Calculations on a single B atom on a pristine freestanding 1H-WSe₂ monolayer with HSE06-D3(BJ) on r2SCAN+rVV10 geometries (remark: r2SCAN+rVV10 missed the one such barrier measured; bonds of the sheet break open; a lower site may be missing; the top is no saddle, but the path's highest minimum; only between two bound sites, not for getting free; partly strain, at r2SCAN+rVV10's lattice constant) yield an activation energy for passage through the sheet from the lowest-energy site of 1.52 eV.
With HSE06+rVV10 on r2SCAN+rVV10 geometries, we obtain for one Pt atom on free-standing pristine monolayer 1H-WSe2, at 4% biaxial tension (remark: not checked against measurements; the top is a crossing of two electronic states; assumes that the spin changes freely) a through-plane migration barrier across the sheet from the deepest site of 1.17 eV.